a substitutional fluorine impurity (F_O) in amorphous Ga₂O₃ (on a threefold O site with Ga neighbors at 1.82, 1.91 and 1.95 Å in the pristine host, Fermi energy at the conduction band edge, with respect to ½F₂ and ½O₂) was studied in HSE06 (remark: a learned potential made the glass; not checked against measurements; one site in one model; the ion has left its site, so it's more like an interstitial near a neutral vacancy), where its E_f (q = -1) equals 0.56 eV.
Within r²SCAN+rVV10//rev-vdW-DF2, P adatom on Co(0001) (remark: the same calculation in rev-vdW-DF2 missed its lab check) is found to have a formation energy relative to PH₃(g) and H₂(g) of -1.22 eV.
Within optB88-vdW//rev-vdW-DF2, atomic Rh adsorbed on Rh(111) precovered with 9.9 AlCl per nm² (cell cross-section 1.01 nm^2) (remark: the same calculation in rev-vdW-DF2 missed its lab check on clean surfaces) is found to have a formation energy relative to Rh(s) of 0.53 eV and a change in adsorption energy relative to the clean surface (positive = weaker binding) of -0.94 eV.
adsorbed SiHI on Co/Si-terminated CoSi(100) was studied in RPBE//rev-vdW-DF2 (remark: the same calculation in rev-vdW-DF2 missed its lab check; a bond is so stretched that an adsorbate may be little more than its pieces), where its formation energy referenced to gas-phase SiH₄, HI and H₂ equals -1.41 eV.
Na_i point defect near the SiO₂-on-Si₃N₄ interface (2.9 Å into the amorphous SiO2 from interface 2, bonded to 6 O at charge +1, Fermi level at the VBM of amorphous Si3N4, against bcc Na) was studied in r2SCAN (remark: one site in one model; not checked against measurements), where its E_f (q = +1) equals -3.09 eV.
Ir(CO)₃ on Ir(211) was studied in RPBE//rev-vdW-DF2 (remark: the same calculation in rev-vdW-DF2 missed its lab check), where its formation energy (reference phases: Ir(s), CH₄(g), H₂O(g), H₂(g)) equals 3.55 eV.
Within optB88-vdW//rev-vdW-DF2, CH2CH adsorbed on Mo(110) precovered with 8.0 O per nm² (1.12 nm² cell) (remark: the same calculation in rev-vdW-DF2 missed its lab check on clean surfaces; the layer rearranges into a higher form than its reference, and a lower one may exist) is found to have a formation energy relative to CH₄(g) and H₂(g) of 1.76 eV.
O at an interstitial site in amorphous In-Ga-Zn oxide (In:Ga:Zn = 5:1:3 at. ratio) (at a site where it rests at charge 0 as a peroxide ion, with O bonded to Zn at 2.02 Å, Zn at 2.03 Å, In at 2.40 Å, and O bonded to In at 2.13 Å, In at 2.14 Å, Fermi level at the conduction band minimum, against ½O2) was studied in r2SCAN (remark: a learned potential made the glass; not checked against measurements, and a related check on crystals missed; a single hole may be bound too weakly; one site in one model; includes a lasting rearrangement of the glass), where its E_f (q = -1) equals 0.29 eV.
Ta(C₂H₄)Br₄ adspecies on the Al termination of Al₃Ta(110) was studied in optB88-vdW//rev-vdW-DF2 (remark: the same calculation in rev-vdW-DF2 missed its lab check), where its formation energy (reference phases: Ta(s), HBr(g), CH₄(g), H₂(g)) equals -3.75 eV.
Within rev-vdW-DF2, CH₂OH on Ru(0001) precovered with 1.3 ethylbenzene molecules per nm² (1.59 nm² cell, PhEt: ethylbenzene) (remark: this method missed its lab check on clean surfaces) is found to have a formation energy referenced to gas-phase CH₄, H₂O and H₂ of 0.85 eV.
Within rev-vdW-DF2, SiHOCH3 adsorbed on Si-terminated TaSi2(10-12) (remark: this method missed its lab check; the surface itself rearranges) is found to have an energy of formation from CH₄(g), H₂O(g), SiH₄(g) and H₂(g) of -0.59 eV.
Within r2SCAN, interstitial H in amorphous Ga-Zn oxide (Ga:Zn = 1:5) (mean over sites, Fermi level at the conduction band minimum, against ½H2) (remark: a learned potential made the glass; not checked against measurements) is found to have an E_f (q = +1) of -0.72 eV and a formation energy E_f of the -1 charge state (-1 state restricted to the hydride) of 0.75 eV.
Within rev-vdW-DF2, adsorbed Co(CH₂CHCH₂)(CO)₂ on Al/Co-terminated CoAl(110) (remark: this method missed its lab check) is found to have a formation energy (reference phases: Co(s), CH₄(g), H₂O(g), H₂(g)) of 4.35 eV.
Within RPBE//rev-vdW-DF2, adsorbed OH on Al/Ni-terminated NiAl(110) (remark: the same calculation in rev-vdW-DF2 missed its lab check) is found to have a formation energy relative to H₂O(g) and H₂(g) of -0.25 eV.
Ru(CH3C(CH)C(CH2)CH3) adsorbed on Ru/Si-terminated CsCl-type RuSi(110) was studied in RPBE//rev-vdW-DF2 (remark: the same calculation in rev-vdW-DF2 missed its lab check), where its formation energy, ΔE_form, using solid Ru, CH₄ gas and H₂ gas as references equals 7.61 eV.
an interstitial N₂ molecule in amorphous In-Ga-Zn oxide (In:Ga:Zn = 1:1:4) (cavity-adjacent position occupied in the 0 charge state by molecular N₂, both N atoms uncoordinated by metal, εF at the CBM, chemical potential taken from N₂ gas) was studied in HSE06 (relaxed in HSE06) (remark: a learned potential made the glass; not checked against measurements; without dispersion; one site in one model), where its E_f (q = 0) equals 0.67 eV.
CH₃C(O)CC(CH₃)O adspecies on the Al termination of RuAl(100) was studied in rev-vdW-DF2 (remark: this method missed its lab check), where its formation energy referenced to gas-phase CH₄, H₂O and H₂ equals 3.02 eV.
Within HSE06, interstitial H near the interface of SiO2 on Si0.75Ge0.25(001) strained to Si (5.4 Å into the amorphous SiO2 from interface 1, bonded to 1 O at charge +1, bonded to 1 Si at charge -1, Fermi level at the VBM of Si0.75Ge0.25, against H2 molecules) (remark: one site in one model; its depth differs with its charge; not checked against measurements) is found to have an E_f (q = -1) of 2.51 eV.
Within DD-PBE0, interstitial Cl in amorphous In-Ga-Zn oxide (In:Ga:Zn = 1:1:2) (mean over sites, Fermi level at the conduction band minimum, against ½Cl2) (remark: a learned potential made the glass; not checked against measurements) is found to have an E_f (q = -1) of -1.45 eV.
a Si vacancy near the interface of SiO2 on 4H-SiC(11-20) (6.8 Å into the 4H-SiC from interface 2, at a site bonded to 4 C, Fermi level at the VBM of 4H-SiC, against Si) was studied in HISS (remark: one site in one model; not checked against measurements), where its E_f (q = -1) equals 10.01 eV, its E_f (q = -2) equals 12.86 eV, its E_f (q = -3) equals 16.04 eV and its E_f (q = -4) equals 19.76 eV.
Al(CH3CH(CH2)CH3)2 adsorbed on Al-terminated γ-TiAl(110) was studied in RPBE//rev-vdW-DF2 (remark: the same calculation in rev-vdW-DF2 missed its lab check; some starts fell apart, so it may be short-lived), where its formation energy, ΔE_form, using solid Al, CH₄ gas and H₂ gas as references equals 6.26 eV.
an O vacancy near the interface of HfO2/SiO2 on Si(001) (3.5 Å into the amorphous HfO2 from interface 2, the first interface of SiO2 with HfO2, at a site bonded to 3 Hf, Fermi level at the VBM of Si, against O2 molecules) was studied in r2SCAN (remark: one site in one model; a nearby site is lower; a lower state of another sort isn't counted; not checked against measurements), where its E_f (q = +1) equals 6.07 eV.
Within RPBE//rev-vdW-DF2, the SiCl₂CH₃ adsorbate on (021)-oriented C49 TiSi₂ terminated by its Si plane (lattice constants a < c < b) (remark: the same calculation in rev-vdW-DF2 missed its lab check) is found to have an energy of formation from CH₄(g), SiH₄(g), HCl(g) and H₂(g) of -1.22 eV.
Mo(NH)Cl3 adsorbed on Mo/N-terminated β-Mo2N(001) was studied in rev-vdW-DF2 (remark: this method missed its lab check; the program warned about an electronic state), where its formation energy (reference phases: Mo(s), HCl(g), NH₃(g), H₂(g)) equals -5.48 eV.
Within RPBE//rev-vdW-DF2, W(CH3)3 adsorbed on W(110) (remark: the same calculation in rev-vdW-DF2 missed its lab check) is found to have a formation energy, ΔE_form, using solid W, CH₄ gas and H₂ gas as references of 2.66 eV.
CH₂CHCH on the Al-terminated (001) surface of θ-phase CuAl₂ was studied in rev-vdW-DF2 (remark: this method missed its lab check), where its formation energy relative to CH₄(g) and H₂(g) equals 2.55 eV.
SiH₂I on Si-terminated RhSi(011) in the MnP structure, indexed with b < a < c was studied in RPBE//rev-vdW-DF2 (remark: the same calculation in rev-vdW-DF2 missed its lab check), where its formation energy referenced to gas-phase SiH₄, HI and H₂ equals -1.46 eV.
Within RPBE//rev-vdW-DF2, cyclo[CH2CH2CH2CH2CH] adsorbed on Cu(111) (remark: the same calculation in rev-vdW-DF2 missed its lab check) is found to have a formation energy relative to CH₄(g) and H₂(g) of 5.83 eV.
N(CH₃)₂ adspecies on the Si termination of Mo₅Si₃(110) was studied in rev-vdW-DF2 (remark: this method missed its lab check), where its formation energy referenced to gas-phase CH₄, NH₃ and H₂ equals 0.56 eV.
CH3CCH2 adsorbed on Mo/Si-terminated tetragonal MoSi2(110) was studied in optB88-vdW//rev-vdW-DF2 (remark: the same calculation in rev-vdW-DF2 missed its lab check), where its formation energy relative to CH₄(g) and H₂(g) equals 2.10 eV.
an interstitial H atom close to the interface between Al₂O₃ and 4H-SiC(0001) (4.9 Å into the amorphous Al2O3 from interface 1, the Si face, (0001), of 4H-SiC against Al2O3, bonded to 1 O at charge +1, bonded to 2 Al at charge -1, Fermi level at the VBM of 4H-SiC, against H2 molecules) was studied in r2SCAN (remark: one site in one model; its depth differs with its charge; not checked against measurements), where its E_f (q = -1) equals 2.55 eV.
Within RPBE//rev-vdW-DF2, Si adatom on Ni(111) (remark: the same calculation in rev-vdW-DF2 missed its lab check) is found to have a formation energy relative to SiH₄(g) and H₂(g) of -0.43 eV.